DFT results

r²SCAN gives BaGa₂In₂ (I4/mmm, tetragonal) a crystal density of 6.50 g cm⁻³, an energy above the convex hull of competing phases of 1 meV/atom, a cohesive energy of the solid of 3.01 eV atom⁻¹ and a Fermi-level density of states of 0.19 per eV per atom.